{"compound": "•Si≡O_3 centre near the Si(001)/SiO2 interface (model 2)", "system": "2.6 Å into the amorphous SiO2 from interface 1, total charge 0, reaction: Si-H + NH3 → Si-NH2 + H2", "method": "r²SCAN + harmonic transition-state theory", "remark": "one path at one site in one model; only H's modes are counted; no tunnelling; not checked against measurements", "ratio of forward rate constants for H and D, kf(H)/kf(D), at 125 °C": 4.5, "ratio of forward rate constants for H and D, kf(H)/kf(D), at 400 °C": 2.6, "hydrogen/deuterium rate ratio of the back reaction at 125 °C": 1.5, "hydrogen/deuterium rate ratio of the back reaction at 400 °C": 1.8}
{"compound": "AsGaIn≡As• near Al2O3 on As-terminated In0.5Ga0.5As(001)", "system": "1.3 Å into the In0.5Ga0.5As from interface 1, the upper As-terminated (001) face of In0.5Ga0.5As against Al2O3, total charge +1, reaction: As-H + H in a bond of the channel → bare As + H2", "method": "r²SCAN + harmonic transition-state theory", "remark": "one path at one site in one model; the bonds that change differ from those named; the reactants have a lower arrangement; a lower spin state wasn't relaxed; only H's modes are counted; no tunnelling; not checked against measurements", "ratio of forward rate constants for H and D, kf(H)/kf(D), at 125 °C": 3.1, "ratio of forward rate constants for H and D, kf(H)/kf(D), at 400 °C": 2.1}
{"compound": "an O vacancy near the interface of amorphous Al2O3 on amorphous In3GaZn2O8", "system": "5.1 Å into the amorphous Al2O3 from interface 2, total charge 0, reaction: the O vacancy + H2 → 2 H on its cations", "method": "r²SCAN + harmonic transition-state theory", "remark": "one path at one site in one model; only H's modes are counted; no tunnelling; not checked against measurements", "ratio of forward rate constants for H and D, kf(H)/kf(D), at 125 °C": 2.6, "ratio of forward rate constants for H and D, kf(H)/kf(D), at 400 °C": 2.2, "hydrogen/deuterium rate ratio of the back reaction at 125 °C": 2.6, "hydrogen/deuterium rate ratio of the back reaction at 400 °C": 1.9}
{"compound": "unsaturated bond on a Si atom bonded to three N atoms, close to the interface of Si3N4 on the polar faces of GaN", "system": "5.1 Å into the amorphous Si3N4 from interface 2, the N face, (000-1), of GaN against Si3N4, total charge 0, reaction: Si• + H2 → Si-H + H", "method": "r²SCAN + harmonic transition-state theory", "remark": "one path at one site in one model; only H's modes are counted; no tunnelling; not checked against measurements", "ratio of forward rate constants for H and D, kf(H)/kf(D), at 125 °C": 4.5, "ratio of forward rate constants for H and D, kf(H)/kf(D), at 400 °C": 2.8, "hydrogen/deuterium rate ratio of the back reaction at 125 °C": 1.9, "hydrogen/deuterium rate ratio of the back reaction at 400 °C": 1.6}
{"compound": "near-interface regular oxygen atom, a-HfO2 on a-In3GaZn2O8", "system": "0.1 Å into the amorphous HfO2 from interface 2, total charge +1, reaction: O-H → H on another O, sought towards the channel's middle", "method": "r²SCAN + harmonic transition-state theory", "remark": "one path at one site in one model; may include a change elsewhere in the stack; only H's modes are counted, with one too many at the saddle; no tunnelling; not checked against measurements", "ratio of forward rate constants for H and D, kf(H)/kf(D), at 125 °C": 1.2, "ratio of forward rate constants for H and D, kf(H)/kf(D), at 400 °C": 1.2, "hydrogen/deuterium rate ratio of the back reaction at 125 °C": 1.3, "hydrogen/deuterium rate ratio of the back reaction at 400 °C": 1.2}
{"compound": "a Si dangling bond (backed by two Si and one O) near the interface of HfO2/SiO2 on Si(001)", "system": "0.6 Å into the Si from interface 1, the upper (001) face of Si against SiO2, total charge 0, reaction: Si-H + NH3 → Si-NH2 + H2", "method": "r²SCAN + harmonic transition-state theory", "remark": "one path at one site in one model; an end point may not be fully relaxed; only H's modes are counted; no tunnelling; not checked against measurements", "ratio of forward rate constants for H and D, kf(H)/kf(D), at 125 °C": 2.4, "ratio of forward rate constants for H and D, kf(H)/kf(D), at 400 °C": 1.8, "hydrogen/deuterium rate ratio of the back reaction at 125 °C": 1.1, "hydrogen/deuterium rate ratio of the back reaction at 400 °C": 1.4}
{"compound": "an O vacancy near the interface of amorphous Al2O3 on bixbyite In2O3(001)", "system": "4.8 Å into the bixbyite In2O3 from interface 2, total charge +1, reaction: H in the O vacancy → the vacancy + H on a nearby anion", "method": "r²SCAN + harmonic transition-state theory", "remark": "one path at one site in one model; only H's modes are counted; no tunnelling; not checked against measurements", "ratio of forward rate constants for H and D, kf(H)/kf(D), at 125 °C": 1.4, "ratio of forward rate constants for H and D, kf(H)/kf(D), at 400 °C": 1.4, "hydrogen/deuterium rate ratio of the back reaction at 125 °C": 4.2, "hydrogen/deuterium rate ratio of the back reaction at 400 °C": 2.5}
{"compound": "unsaturated Si bond on an Si atom bonded to one Ge, one O and one Si near the interface of HfO2/SiO2 on Si0.5Ge0.5(001) with the in-plane lattice constant of Si", "system": "0.4 Å into the Si0.5Ge0.5 from interface 4, the lower (001) face of Si0.5Ge0.5 against SiO2, total charge +1, reaction: Si-H + H in a bond of the channel → bare Si + H2", "method": "r²SCAN + harmonic transition-state theory", "remark": "one path at one site in one model; only H's modes are counted; no tunnelling; the same calculation in HSE06 missed its lab check", "ratio of forward rate constants for H and D, kf(H)/kf(D), at 125 °C": 2.2, "ratio of forward rate constants for H and D, kf(H)/kf(D), at 400 °C": 1.7, "hydrogen/deuterium rate ratio of the back reaction at 125 °C": 2.7, "hydrogen/deuterium rate ratio of the back reaction at 400 °C": 2.2}
{"compound": "Si₂O≡Si• defect at the SiO2/Si0.75Ge0.25(001) interface, Si0.75Ge0.25 pseudomorphic to Si", "system": "0.7 Å into the Si0.75Ge0.25 from interface 2, total charge 0, reaction: Si-H → bare Si + H on a nearby anion", "method": "r²SCAN + harmonic transition-state theory", "remark": "one path at one site in one model; only H's modes are counted; no tunnelling; the same calculation in HSE06 missed its lab check", "ratio of forward rate constants for H and D, kf(H)/kf(D), at 125 °C": 2.1, "ratio of forward rate constants for H and D, kf(H)/kf(D), at 400 °C": 1.7, "hydrogen/deuterium rate ratio of the back reaction at 125 °C": 4.2, "hydrogen/deuterium rate ratio of the back reaction at 400 °C": 2.4}
{"compound": "an O vacancy near the interface of amorphous SiO2 on amorphous InGaZnO4", "system": "6.3 Å into the amorphous InGaZnO4 from interface 2, total charge +2, reaction: H in the O vacancy + H on a nearby anion → the vacancy + H2", "method": "r²SCAN + harmonic transition-state theory", "remark": "one path at one site in one model; the reactants have a lower arrangement; only H's modes are counted, with one too many at the saddle; no tunnelling; not checked against measurements", "ratio of forward rate constants for H and D, kf(H)/kf(D), at 125 °C": 1.6, "ratio of forward rate constants for H and D, kf(H)/kf(D), at 400 °C": 1.3}
{"compound": "an O vacancy near the interface of amorphous Al2O3 on amorphous InGa3Zn2O8", "system": "1.7 Å into the amorphous InGa3Zn2O8 from interface 2, total charge +2, reaction: H in the O vacancy + H on a nearby anion → the vacancy + H2", "method": "r²SCAN + harmonic transition-state theory", "remark": "one path at one site in one model; may include a change elsewhere in the stack; the reactants have a lower arrangement; only H's modes are counted, with one too many at the saddle; no tunnelling; not checked against measurements", "ratio of forward rate constants for H and D, kf(H)/kf(D), at 125 °C": 1.0, "ratio of forward rate constants for H and D, kf(H)/kf(D), at 400 °C": 1.0}
{"compound": "carbon dangling bond with three silicon back bonds near the interface between SiO2 and the polar surfaces of 4H-SiC", "system": "0.8 Å into the 4H-SiC from interface 2, the C face, (000-1), of 4H-SiC against SiO2, total charge 0, reaction: C-H → bare C + H on a nearby anion", "method": "r²SCAN + harmonic transition-state theory", "remark": "one path at one site in one model; only H's modes are counted, with one too many at the saddle; no tunnelling; the same calculation in HSE06 missed its lab check", "ratio of forward rate constants for H and D, kf(H)/kf(D), at 125 °C": 0.8, "ratio of forward rate constants for H and D, kf(H)/kf(D), at 400 °C": 0.9, "hydrogen/deuterium rate ratio of the back reaction at 125 °C": 0.6, "hydrogen/deuterium rate ratio of the back reaction at 400 °C": 0.7}
{"compound": "near-interface regular oxygen atom, a-HfO2 on a-InGaZnO4", "system": "0.7 Å into the amorphous InGaZnO4 from interface 1, total charge +1, reaction: O-H → H on another O, sought towards the channel's middle", "method": "r²SCAN + harmonic transition-state theory", "remark": "one path at one site in one model; only H's modes are counted; no tunnelling; not checked against measurements", "ratio of forward rate constants for H and D, kf(H)/kf(D), at 125 °C": 2.9, "ratio of forward rate constants for H and D, kf(H)/kf(D), at 400 °C": 2.0, "hydrogen/deuterium rate ratio of the back reaction at 125 °C": 3.7, "hydrogen/deuterium rate ratio of the back reaction at 400 °C": 2.4}
{"compound": "Si2N2O layer on Si(001)", "system": "Si dangling bond (backed by three Si, a centre of the Pb family) near the interface, 0.8 Å into the Si from interface 1, total charge 0, reaction: Si-H + H2O → Si-OH + H2", "method": "r²SCAN + harmonic transition-state theory", "remark": "one path at one site in one model; the bonds that change differ from those named; only H's modes are counted; no tunnelling; not checked against measurements", "ratio of forward rate constants for H and D, kf(H)/kf(D), at 125 °C": 1.8, "ratio of forward rate constants for H and D, kf(H)/kf(D), at 400 °C": 1.5, "hydrogen/deuterium rate ratio of the back reaction at 125 °C": 1.0, "hydrogen/deuterium rate ratio of the back reaction at 400 °C": 1.4}
{"compound": "a Ge dangling bond (backed by three Ge) near the interface of GeO2 on Ge(001)", "system": "1.5 Å into the Ge from interface 2, total charge 0, reaction: Ge• + H2 → Ge-H + H", "method": "r²SCAN + harmonic transition-state theory", "remark": "one path at one site in one model; the released atom ends up bonded, not free; the reactants have a lower arrangement; only H's modes are counted; no tunnelling; not checked against measurements", "ratio of forward rate constants for H and D, kf(H)/kf(D), at 125 °C": 4.4, "ratio of forward rate constants for H and D, kf(H)/kf(D), at 400 °C": 2.8}
{"compound": "a regular Al-O bond near the interface of amorphous Al2O3 on amorphous InGaZn4O7", "system": "2.9 Å into the amorphous Al2O3 from interface 1, total charge 0, reaction: Al-O + H2O → Al-OH + H-O", "method": "r²SCAN + harmonic transition-state theory", "remark": "one path at one site in one model; the bonds that change differ from those named; more than one step, with one saddle converged; only H's modes are counted, with one too many at the saddle; no tunnelling; not checked against measurements", "ratio of forward rate constants for H and D, kf(H)/kf(D), at 125 °C": 0.9, "ratio of forward rate constants for H and D, kf(H)/kf(D), at 400 °C": 1.0, "hydrogen/deuterium rate ratio of the back reaction at 125 °C": 0.9, "hydrogen/deuterium rate ratio of the back reaction at 400 °C": 0.9}